Hf3TiN4 [Pm-3m] was studied in PET-OMAD-S (machine-learned potential), where its V/N equals 10.9 Å^3/atom.

Within SCAN, an arsenic dopant on a tellurium site (As_{Te}) (next to 1 Cd and 3 Zn) in CdZn₂Te₃ [P3m1, trigonal] (8.33% As doping) (remark: doubtful) is found to have a theoretical widest DOS gap near the Fermi level EF of 1.038 eV.

A silicon dopant on an aluminum site (Si_{Al}) (site 1 of 2) in In₅Al₂P₇ [Cm, monoclinic] (sublattice concentration 1/6) was studied in SevenNet-l3i5+D3(BJ) (machine-learned potential), where its energy of substitution equals 1.05 eV.

A freestanding sheet of GeSb₂Te₄ [R3m, rhombohedral] (number of layers: 2) was studied in r2SCAN+rVV10 (remark: doubtful), where its CBM depth below vacuum equals 4.15 eV.

A neutral antimony-on-indium antisite (Sb_{In}) in InGaAsSb [Pmm2, orthorhombic] (supercell of 32 atoms) was studied in DFT (PBEsol), where its theoretical energy gap between occupied and unoccupied states equals 0.000 eV.

Within AM05, PdNiSi₂(0 1 0) [Pmc2₁, orthorhombic] (17.8 Å thin film) is found to have an electronic density of states near the Fermi level (within about 0.2 eV) of 0.416 states/eV per atom.

Within DFT (PBEsol), the (11-20) surface of In2GaAs3 [P3m1] (8.4 Å film) is found to have a surface energy σ of 0.53 J/m^2.

Within PW91, In₂AlAs₂Sb(1 0 0) [Imm2, orthorhombic] (4.3 Å thin film) is found to have a CBM depth below vacuum of 3.81 eV.